DFT results

Formula & Symmetry & Method & Result \\
\hline
europium indium iodide (EuInI3) & #63 & r2SCAN+rVV10 & field gradient Vzz (Eu) 2.22 ×10²¹ V/m²; field gradient's asymmetry (Eu) 0.01; quadrupole coupling size (Eu) 48.5 MHz; highest NQR line (Eu) 14.6 MHz; field gradient Vzz (In) 3.06 ×10²¹ V/m²; field gradient's asymmetry (In) 0.25 \\
TlMoH2Cl8 & P-1 & r2SCAN+U+rVV10 & field gradient Vzz (Tl) 1.49 ×10²¹ V/m²; field gradient's asymmetry (Tl) 0.60; field gradient Vzz (Mo) 11.0 ×10²¹ V/m²; field gradient's asymmetry (Mo) 0.30; quadrupole coupling size (Mo) 5.83 MHz; highest NQR line (Mo) 1.72 MHz \\
potassium mercury fluoride (KHgF) & #129 & r2SCAN+rVV10 & field gradient Vzz (K) 3.04 ×10²¹ V/m²; field gradient's asymmetry (K) 0.00; quadrupole coupling size (K) 4.43 MHz; highest NQR line (K) 2.22 MHz; field gradient Vzz (F) 1.29 ×10²¹ V/m²; field gradient's asymmetry (F) 0.00 \\
Yb2SiO4(CO3) & #2 & DFT (r2SCAN) & field gradient Vzz (Si) 1.92 ×10²¹ V/m²; field gradient's asymmetry (Si) 0.40; field gradient Vzz (C) 3.08 ×10²¹ V/m²; field gradient's asymmetry (C) 0.11 \\
sodium calcium platinum phosphide (NaCaPt2P2) & #26 & DFT (r2SCAN) & field gradient Vzz (Na) -0.29 ×10²¹ V/m²; field gradient's asymmetry (Na) 0.46; quadrupole coupling size (Na) 0.724 MHz; highest NQR line (Na) 0.374 MHz; field gradient Vzz (Ca) -2.89 ×10²¹ V/m²; field gradient's asymmetry (Ca) 0.04 \\
mercury rhodium selenide (HgRh2Se4) & #227 & DFT (r2SCAN) & field gradient Vzz (Hg) 0.00 ×10²¹ V/m²; field gradient Vzz (Rh) -2.77 ×10²¹ V/m²; field gradient's asymmetry (Rh) 0.00; field gradient Vzz (Se) 7.20 ×10²¹ V/m²; field gradient's asymmetry (Se) 0.00 \\
intermetallic HfTa5Nb4 & #123 & DFT (r2SCAN) & field gradient Vzz (Hf) -6.09 ×10²¹ V/m²; field gradient's asymmetry (Hf) 0.00; quadrupole coupling size (Hf) 496 MHz; highest NQR line (Hf) 106 MHz \\
intermetallic Sr2RhAg & #123 & DFT (r2SCAN) & field gradient Vzz (Sr) -0.88 ×10²¹ V/m²; field gradient's asymmetry (Sr) 0.00; quadrupole coupling size (Sr) 6.48 MHz; highest NQR line (Sr) 1.08 MHz; field gradient Vzz (Rh) 3.07 ×10²¹ V/m²; field gradient's asymmetry (Rh) 0.00 \\
iron protactinium sulfide (FePa2S6) & #14 & DFT (r2SCAN) & field gradient Vzz (Fe) -11.1 ×10²¹ V/m²; field gradient's asymmetry (Fe) 0.36 \\
SrZnAsF & P4/nmm & DFT (r2SCAN) & field gradient Vzz (Sr) 1.92 ×10²¹ V/m²; field gradient's asymmetry (Sr) 0.00; quadrupole coupling size (Sr) 14.2 MHz; highest NQR line (Sr) 2.37 MHz; field gradient Vzz (Zn) -0.85 ×10²¹ V/m²; field gradient's asymmetry (Zn) 0.00 \\
scandium copper germanide (Sc3CuGe3) & #12 & DFT (r2SCAN) & field gradient Vzz (Cu) 1.49 ×10²¹ V/m²; field gradient's asymmetry (Cu) 0.16; quadrupole coupling size (Cu) 7.91 MHz; highest NQR line (Cu) 3.97 MHz \\
ordered MnAs0.5P0.5 & #59 & DFT (r2SCAN) & field gradient Vzz (Mn) -2.48 ×10²¹ V/m²; field gradient's asymmetry (Mn) 0.43; quadrupole coupling size (Mn) 19.8 MHz; highest NQR line (Mn) 5.75 MHz; field gradient Vzz (As) -1.99 ×10²¹ V/m²; field gradient's asymmetry (As) 0.37 \\
Ti2PdPtCu2Al2 & #115 & DFT (r2SCAN) & field gradient Vzz (Ti) 0.81 ×10²¹ V/m²; field gradient's asymmetry (Ti) 0.98; quadrupole coupling size (Ti) 4.87 MHz; highest NQR line (Ti) 0.936 MHz; field gradient Vzz (Pd) 0.11 ×10²¹ V/m²; field gradient's asymmetry (Pd) 0.00 \\
intermetallic Ti6Pd5Sn & #71 & DFT (r2SCAN) & field gradient Vzz (Sn) -12.6 ×10²¹ V/m²; field gradient's asymmetry (Sn) 0.01 \\
RaNi3V2O8(OH)2 & #166 & r2SCAN+U & field gradient Vzz (Ra) -40.2 ×10²¹ V/m²; field gradient's asymmetry (Ra) 0.00; field gradient Vzz (Ni) -8.39 ×10²¹ V/m²; field gradient's asymmetry (Ni) 0.10; quadrupole coupling size (Ni) 32.9 MHz; highest NQR line (Ni) 16.5 MHz \\
Pb2SnGeS5 & #36 & r2SCAN+rVV10 & field gradient Vzz (Sn) -11.9 ×10²¹ V/m²; field gradient's asymmetry (Sn) 0.04; field gradient Vzz (Ge) -8.14 ×10²¹ V/m²; field gradient's asymmetry (Ge) 0.64; quadrupole coupling size (Ge) 38.6 MHz; highest NQR line (Ge) 6.21 MHz \\
cesium scandium indium telluride (Cs2ScInTe4) & #70 & r2SCAN+rVV10 & field gradient Vzz (Te) 35.8 ×10²¹ V/m²; field gradient's asymmetry (Te) 0.05 \\
LiICl6 & #12 & r2SCAN+rVV10 & field gradient Vzz (Li) 0.132 ×10²¹ V/m²; field gradient's asymmetry (Li) 0.07; quadrupole coupling size (Li) 0.128 MHz; highest NQR line (Li) 0.064 MHz; field gradient Vzz (I) -1.98 ×10²¹ V/m²; field gradient's asymmetry (I) 0.46 \\
intermetallic CaMg4Au5 & #123 & DFT (r2SCAN) & field gradient Vzz (Ca) -1.89 ×10²¹ V/m²; field gradient's asymmetry (Ca) 0.00; quadrupole coupling size (Ca) 1.87 MHz; highest NQR line (Ca) 0.400 MHz \\
cobalt palladium arsenide (Co2Pd4As3) & #38 & DFT (r2SCAN) & field gradient Vzz (Co) 1.59 ×10²¹ V/m²; field gradient's asymmetry (Co) 0.45; quadrupole coupling size (Co) 16.2 MHz; highest NQR line (Co) 3.40 MHz \\
Na2CN2 & #12 & DFT (r2SCAN) & field gradient Vzz (Na) 0.82 ×10²¹ V/m²; field gradient's asymmetry (Na) 0.26; quadrupole coupling size (Na) 2.07 MHz; highest NQR line (Na) 1.05 MHz; field gradient Vzz (C) -3.99 ×10²¹ V/m²; field gradient's asymmetry (C) 0.01 \\
YPdGa & P-62m & DFT (r2SCAN) & field gradient Vzz (Y) -1.75 ×10²¹ V/m²; field gradient's asymmetry (Y) 0.84; field gradient Vzz (Ga) -2.05 ×10²¹ V/m²; field gradient's asymmetry (Ga) 0.52; quadrupole coupling size (Ga) 8.46 MHz; highest NQR line (Ga) 4.42 MHz \\
intermetallic V2Co2Zn & #127 & DFT (r2SCAN) & field gradient Vzz (V) 3.71 ×10²¹ V/m²; field gradient's asymmetry (V) 0.50; quadrupole coupling size (V) 4.66 MHz; highest NQR line (V) 0.973 MHz; field gradient Vzz (Co) 2.77 ×10²¹ V/m²; field gradient's asymmetry (Co) 0.28 \\
AgAsSeS & #6 & DFT (r2SCAN) & field gradient Vzz (Ag) 3.32 ×10²¹ V/m²; field gradient's asymmetry (Ag) 0.81; field gradient Vzz (As) -14.7 ×10²¹ V/m²; field gradient's asymmetry (As) 0.16; quadrupole coupling size (As) 111 MHz; highest NQR line (As) 55.6 MHz \\
barium strontium indium antimonide (Ba2SrIn2Sb4) & #12 & r2SCAN+rVV10 & field gradient Vzz (Ba) 3.25 ×10²¹ V/m²; field gradient's asymmetry (Ba) 0.45; quadrupole coupling size (Ba) 18.6 MHz; highest NQR line (Ba) 9.59 MHz; field gradient Vzz (Sr) 5.09 ×10²¹ V/m²; field gradient's asymmetry (Sr) 0.13 \\
C15H13Cl3N4O3S & #2 & r2SCAN+rVV10 & field gradient Vzz (S) -21.8 ×10²¹ V/m²; field gradient's asymmetry (S) 0.76; quadrupole coupling size (S) 36.5 MHz; highest NQR line (S) 19.9 MHz \\
europium platinum silicide (EuPt2Si2) & #129 & DFT (r2SCAN) & field gradient Vzz (Eu) 5.29 ×10²¹ V/m²; field gradient's asymmetry (Eu) 0.05; quadrupole coupling size (Eu) 116 MHz; highest NQR line (Eu) 34.6 MHz \\
rubidium copper selenide (Rb3CuSe2) & #167 & r2SCAN+rVV10 & field gradient Vzz (Rb) 3.20 ×10²¹ V/m²; field gradient's asymmetry (Rb) 0.83; quadrupole coupling size (Rb) 10.3 MHz; highest NQR line (Rb) 5.73 MHz; field gradient Vzz (Cu) -9.54 ×10²¹ V/m²; field gradient's asymmetry (Cu) 0.00 \\
tantalum aluminum germanide (Ta5AlGe2) & #140 & DFT (r2SCAN) & field gradient Vzz (Al) 1.13 ×10²¹ V/m²; field gradient's asymmetry (Al) 0.00; quadrupole coupling size (Al) 3.99 MHz; highest NQR line (Al) 1.20 MHz; field gradient Vzz (Ge) 7.86 ×10²¹ V/m²; field gradient's asymmetry (Ge) 0.53 \\
intermetallic Zr3VCo8 & #160 & DFT (r2SCAN) & field gradient Vzz (V) 0.06 ×10²¹ V/m²; field gradient's asymmetry (V) 0.00; quadrupole coupling size (V) 0.074 MHz; highest NQR line (V) 0.016 MHz \\
CaPd(CO3)2 & #148 & DFT (r2SCAN) & field gradient Vzz (O) 12.0 ×10²¹ V/m²; field gradient's asymmetry (O) 0.89; quadrupole coupling size (O) 7.40 MHz; highest NQR line (O) 1.99 MHz \\
intermetallic TiNiRuZn & #47 & DFT (r2SCAN) & field gradient Vzz (Zn) -3.00 ×10²¹ V/m²; field gradient's asymmetry (Zn) 0.57; quadrupole coupling size (Zn) 8.86 MHz; highest NQR line (Zn) 2.52 MHz \\